Q: What does PBEsol on HSE06 geometries give for C on Ge's site next to a vacancy of Ge in diamond-cubic Ge (Fd-3m) (at the measured lattice, charge -2, spin 1, about Cs symmetry, nucleus: Ge with 4 Ge at 2.46 to 2.49 Å, 7.11 Å from the atom with the most spin, mean of 2 alike) (remark: the isotropic part lacks core polarization)?
A: The isotropic ⁷³Ge hyperfine coupling a is -3.83 MHz and the axial ⁷³Ge hyperfine coupling b (A∥ = a + 2b) is -0.95 MHz.

Q: What does HSE06-D3(BJ)//r²SCAN+rVV10 with a ωB97M-V cluster correction give for the reaction O-H* + O-SiH3* → (O)2SiH2* + H2 (later ligand exchange; following O-H* + SiH3(NiPr2) → O-SiH3* + HNiPr2; the grafted Si is bonded to one O of the surface) on low-cristobalite SiO₂(101) carrying 4.9 single (Q³) SiOH groups per 100 Å² (A_cell = 1.63 nm²) (remark: r2SCAN+rVV10 missed its lab check on barriers)?
A: The activation barrier is 1.84 eV and the reverse barrier (from the adsorbed products) is 2.51 eV.

Q: What does rev-vdW-DF2 on r²SCAN+rVV10 geometries give for one He atom in amorphous phase of SnO₂ (lowest-energy site in one cell, centered 1.52 Å from the nearest atom of the pristine glass, shortest contact He–O 2.33 Å) (remark: not checked against measurements; a learned potential made the glass; bonds of the glass change)?
A: The solution energy (from the free gas, negative if bound) is 0.58 eV.

Q: What does r²SCAN-D4/SMD//B3LYP-D4 give for the aqueous oxidation of the Ge-Si bond of Ge(OH)-Si at a corner of a ten-atom cage cut from silicon and capped with H, as on a (111) face, with Si elsewhere (a cluster model of SiGe) by H2O2 (3 extra explicit H2O, [etchant] = 1 M, multistep oxidation pathway) (remark: this method missed its lab check)?
A: The Gibbs energy of the reactant complex relative to the separated reactants (25 °C) is 16.9 kJ/mol, the Gibbs energy of the first transition state relative to the separated reactants (Si-O forms and 3 H transfers, 25 °C) is 57.6 kJ/mol, the Gibbs energy of the first intermediate relative to the separated reactants (with the bond whole, 25 °C) is 56.4 kJ/mol, the Gibbs energy of the second transition state relative to the separated reactants (Ge-Si breaks, 25 °C) is 74.1 kJ/mol, the Gibbs energy of the second intermediate relative to the separated reactants (with the bond broken and nothing in its place, 25 °C) is 58.5 kJ/mol and the Gibbs energy of the third transition state relative to the separated reactants (Ge-O forms, O-O breaks and 2 H transfers, 25 °C) is 58.4 kJ/mol.

Task: estimate the r2SCAN meta-GGA result for AlN (F-43m) (in shear on (111) along [11-2], other stresses relaxed) (remark: this method missed its lab check).
Answer: ideal shear strength (first peak of the true stress) 13.2 GPa and ratio of the ideal strength to the shear modulus 0.141

Task: estimate the r²SCAN ΔSCF on HSE06 geometries result for a Hf atom (bonded to 5 O at 1.90 to 2.12 Å; 2.2 Å from the defect's centre; 1.6 Å into the amorphous HfO2 from the interface) at an O vacancy (charge +2; 0.5 Å into the amorphous In3GaZn2O8 from the interface) in a stack of amorphous HfO₂ on an amorphous In₃GaZn₂O₈ substrate (remark: atoms' shifts narrowly missed their lab check; one small model of the interface; includes a wider rearrangement of the stack; the frozen core made Hf's shifts 21% too large in test molecules).
Answer: core-level Hf 4f binding-energy shift (relative to the mean line inside the amorphous HfO2 without the defect) 0.25 eV

Task: estimate the G0W0@ωB97X-D3(BJ)//ωB97X-D3(BJ) result for gaseous SiCl3(OH) (name: trichloro(hydroxy)silane).
Answer: binding energy of occupied level 7 (counted from the highest, with levels of like energy grouped) 15.4 eV, binding energy of occupied level 8 (counted from the highest, with levels of like energy grouped) 15.4 eV, binding energy of occupied level 9 (counted from the highest, with levels of like energy grouped) 17.1 eV and binding energy of occupied level 10 (counted from the highest, with levels of like energy grouped) 19.8 eV

Task: estimate the HSE06 on r²SCAN geometries result for an In atom (bonded to 6 O; 3.77 Å from the defect) at an O vacancy holding one H (charge -1; as H on metal; the missing O was bonded to 1 In, 1 Ga and 2 Zn; nearest metals Ga at 1.8 Å, Zn at 1.8 Å, In at 2.4 Å, Zn at 2.4 Å and Ga at 2.6 Å) in amorphous In-Ga-Zn oxide (In:Ga:Zn = 3:2:1) (remark: such values missed their lab check, which had only other elements; a learned potential made the glass; it may ionize in a larger cell; metals trap two of the electrons, and in HSE06 such forms are almost never as stable as charge +1).
Answer: quadrupole coupling C_Q of ¹¹⁵In 269 MHz

Q: What does r2SCAN meta-GGA give for an O atom (bonded to 4 Zn; 3.79 Å from the defect) at interstitial H (charge -1; as a hydroxyl; nearest metals Zn at 2.4 Å, Zn at 2.5 Å, Zn at 2.7 Å, Zn at 2.8 Å and In at 2.8 Å) in amorphous InZnO_x (In/Zn = 1/5) (remark: not checked against measurements; a learned potential made the glass; it may ionize in a larger cell; metals trap two of the electrons, and in HSE06 such forms are almost never as stable as charge +1; includes a lasting rearrangement of the glass; without the cell's charged background, about 0.2 eV higher per unit of positive charge; with the core hole its sign may differ)?
A: The initial-state O 1s binding-energy shift (relative to its element's mean in the defect-free film) is 0.06 eV and the initial-state O 1s binding-energy shift (relative to the same atom without the defect) is 0.20 eV.

Task: estimate the harmonic transition-state theory on RPBE//rev-vdW-DF2 result for CH₃CH₂OH(ads) → CH₂CH₂OH(ads) + H(ads) on Mo(110) at a Cl precoverage of 8.9 nm⁻² (slab cell with a surface area of 1.12 nm²) (remark: the layer rearranges into a higher form than its reference, and a lower one may exist; the reactant is unbound in this method, so this means little).
Answer: log10 of the forward rate constant in s⁻¹ (200 °C) -15.6, log10 of the forward rate constant in s⁻¹ (300 °C) -11.0 and log10 of the forward rate constant in s⁻¹ (400 °C) -7.7

Task: estimate the rev-vdW-DF2 result for BH₃ on acac-precovered Ir(211) (1.6 acac/nm²) (1.82 nm² cell, acac: acetylacetonate) (remark: this method missed its lab check on clean surfaces; a bond is so stretched that an adsorbate may be little more than its pieces; an adsorbed state may be short-lived; the layer has a lower arrangement that the search missed; the search may have missed a lower arrangement of the layer).
Answer: adsorption energy (negative if bound) -2.00 eV

Task: estimate the r²SCAN molecular dynamics result for the recoil ejection of Si from the surface of bare NiSi(010), in the setting Pnma, whose b is the shortest axis (kick along the outward normal to the Si atom, which has 4 Si-Ni and 1 Si-Si bonds to the surface and lies 0.01 Å below the highest atom, 1.13 nm² cell at 0 K) (remark: not checked against measurements).
Answer: outward kinetic energy left to the Si once it has escaped (estimated after a recoil of 7.208 eV) 0.01 eV and outward kinetic energy left to the Si once it has escaped (estimated after a recoil of 8.932 eV) 2.20 eV

Q: What does RPBE ΔSCF on r²SCAN+rVV10 geometries give for a Si atom (in SiH; bonded to H, and to 3 Rh of the surface) of the adsorbed product of the step SiH2Cl* → SiH2* + Cl* (earlier: SiH2Cl2 dissociates at its bond to Cl) on pristine rhodium (111) substrate (at a coverage of 1.01/nm²) (remark: its lab check passed, but had no case like this; the product may have lower forms)?
A: The core-level Si 2p3/2 binding energy (from the Fermi level, calibrated to one measured line) is 99.11 eV.

Task: estimate the HSE06 on r²SCAN geometries result for an O atom (bonded to 2 In and 2 Zn at 2.02 to 2.46 Å) in amorphous In-Zn oxide (In:Zn = 1:2) (defect-free, quenched sample 5) (remark: such values missed their lab check; a learned potential made the glass).
Answer: quadrupole coupling C_Q of ¹⁷O -2.46 MHz

Task: estimate the LAK on r²SCAN geometries result for an O atom (neighbours Zn at 1.92 Å (which has 4 O), Zn at 1.93 Å (4 O), Zn at 2.02 Å (3 O), Zn at 2.06 Å (5 O); 3.53 Å from the defect) at an O vacancy (charge 0; the missing O was bonded to 1 Ga and 3 Zn; nearest metals Zn at 1.7 Å, Zn at 1.8 Å, Zn at 1.9 Å, Ga at 3.0 Å and Zn at 3.2 Å) in amorphous GaZnO_x (Ga/Zn = 1/2) (remark: such values missed their lab check; a learned potential made the glass; includes a lasting rearrangement of the glass).
Answer: quadrupole coupling C_Q of ¹⁷O -1.68 MHz and field-gradient asymmetry η 0.65

Q: What does BEEF-vdW on rev-vdW-DF2 geometries give for an ordered monolayer of the thiol C12H23F3S (R-SH → RS* + ½ H2, R = 12,12,12-trifluorododecyl) on pristine (110) facet of Ta (grafting density 4.35 molecules/nm², 1 per simulation cell) (remark: not checked against measurements)?
A: The reaction energy per molecule (from the uncoated surface and the gas, negative if favourable) is -3.36 eV and the work function of the uncoated surface is 5.01 eV.